According to r2SCAN+rVV10, a Ti₂Ru₃Ni₂Al₃(1 0 0) slab (C2/m) (t_film = 11.9 Å) has a surface energy per unit area of 2.73 J m⁻².

According to N12, a CoMoP₂(11-20) slab (P6₃/mmc) (t_film = 8.2 Å) (remark: doubtful: it includes the strain energy of another functional's geometry) has a surface energy per unit area of 2.54 J m⁻².

At the HISS level, the (101) surface of Nb5IrRh4 (P4/mmm) (5.6 Å film) (remark: doubtful: it includes the strain energy of another functional's geometry) shows a surface energy per unit area of 2.71 J m⁻².

At the r2SCAN level, the (110) surface of Rh2CoAl (Fm-3m) (6.3 Å film) shows a surface energy per unit area of 1.96 J m⁻².

According to PBEsol, a MgNiSi(1 0 0) slab (P4/nmm) (t_film = 3.8 Å) has a surface energy per unit area of 1.40 J m⁻².

According to MACE-MPA-0 (machine-learned potential), the (010) surface of AgInSe2 (Pna21) (17.1 Å film) has a surface energy per unit area of 0.26 J m⁻².

According to r2SCAN, a Li₂CaAg₂P₂(10-11) slab (R-3m) (t_film = 10.9 Å) has a surface energy per unit area of 1.00 J m⁻².

At the vdW-DF3-opt2 level, a Sc₄InSnC₂(11-20) slab (P-6m2) (t_film = 6.6 Å) (remark: doubtful: it includes the strain energy of another functional's geometry) shows a surface energy per unit area of 1.57 J m⁻².

According to PET-OMat-S (machine-learned potential), a CaCoSi(1 0 0) slab (P4/nmm) (t_film = 17.4 Å) has a surface energy per unit area of 1.07 J m⁻².

At the r2SCAN+rVV10 level, a NiCuF₆(11-20) slab (R-3) (t_film = 12.2 Å) (remark: doubtful: it includes the strain energy of another functional's geometry) shows a surface energy per unit area of 1.07 J m⁻².

According to r2SCAN+D4, an InBi₃Te₄(1 0 0) slab (I4/mmm) (t_film = 9.6 Å) has a surface energy per unit area of 0.29 J m⁻².

At the PBEsol level, a ScZrTiAl(1 0 0) slab (P4/nmm) (t_film = 10.4 Å) shows a surface energy per unit area of 1.69 J m⁻².

According to PET-OMAD-S (machine-learned potential), a CaMgAu₂(1 1 0) slab (P4/mmm) (t_film = 4.8 Å) has a surface energy per unit area of 0.66 J m⁻².

At the r2SCAN+rVV10 level, the (100) surface of NiAgCu2 (I4/mmm) (9.3 Å film) shows a surface energy per unit area of 1.91 J m⁻².

At the r2SCAN+rVV10 level, a Ge₂C(1 1 0) slab (I4₁/amd) (t_film = 14.7 Å) (remark: doubtful: it includes the strain energy of another functional's geometry) shows a surface energy per unit area of 1.46 J m⁻².

At the rMS-RPBEl level, the (010) surface of TaRu6Ga5 (Cmmm) (19.2 Å film) (remark: doubtful: it includes the strain energy of another functional's geometry) shows a surface energy per unit area of 1.91 J m⁻².

According to r2SCAN, the (11-20) surface of Zr2GaC (R3m) (6.6 Å film) has a surface energy per unit area of 1.87 J m⁻².

At the SG4 level, a Ca₃Cu₄Si₂(0 1 0) slab (C2/m) (t_film = 4.0 Å) (remark: doubtful: it includes the strain energy of another functional's geometry) shows a surface energy per unit area of 1.11 J m⁻².

According to LDA, the (001) surface of Fe (Fm-3m) (6.8 Å film) (remark: doubtful: it includes the strain energy of another functional's geometry) has a surface energy per unit area of 4.39 J m⁻². Experimentally, Fe (bcc, Im-3m) has a mean surface energy of 2.1 J/m².

At the HSE06 level, a LaRh₂CoGa₄(11-20) slab (R-3m) (t_film = 6.2 Å) (remark: doubtful: it includes the strain energy of another functional's geometry) shows a surface energy per unit area of 1.43 J m⁻².

At the r2SCAN level, a RuCuAl₂(1 1 0) slab (Fm-3m) (t_film = 10.5 Å) shows a surface energy per unit area of 1.55 J m⁻².

According to PBEsol, the (11-20) surface of SrMnTeO6 (P312) (10.2 Å film) has a surface energy per unit area of 1.22 J m⁻².

According to HSE06, a KCuFCl₂(1 0 0) slab (I4/mcm) (t_film = 10.5 Å) (remark: doubtful: it includes the strain energy of another functional's geometry) has a surface energy per unit area of 0.14 J m⁻².

At the PBEsol level, a Zr₂Nb₂Pd(1 0 1) slab (I4/mmm) (t_film = 13.1 Å) shows a surface energy per unit area of 2.34 J m⁻².

At the PBEsol level, a Pt₃Cu₂(10-10) slab (P-3m1) (t_film = 7.0 Å) shows a surface energy per unit area of 2.32 J m⁻².

According to PET-MAD-S 1.6 (machine-learned potential), a CaLa₂Zn(1 1 0) slab (P4mm) (t_film = 5.2 Å) has a surface energy per unit area of 0.67 J m⁻².

According to HSE06, the (001) surface of Rb2PdH2 (I4/mmm) (19.0 Å film) has a surface energy per unit area of 0.09 J m⁻².

According to r2SCAN, the (100) surface of VPt4 (I4/m) (9.2 Å film) has a surface energy per unit area of 2.41 J m⁻².

At the LDA level, a La₂GaN₃(0 0 1) slab (C2/c) (t_film = 5.9 Å) (remark: doubtful: it includes the strain energy of another functional's geometry) shows a surface energy per unit area of 1.50 J m⁻².

At the vdW-DF-cx level, a Mo₂C(10-10) slab (P-31m) (t_film = 18.0 Å) (remark: doubtful: it includes the strain energy of another functional's geometry) shows a surface energy per unit area of 3.63 J m⁻².

According to HSE06, the (110) surface of CaLaAuZn (F-43m) (7.7 Å film) (remark: doubtful: it includes the strain energy of another functional's geometry) has a surface energy per unit area of 0.80 J m⁻².

According to PBEsol, a Co₂PtNi₄(0 1 0) slab (Imm2) (t_film = 8.7 Å) has a surface energy per unit area of 2.66 J m⁻².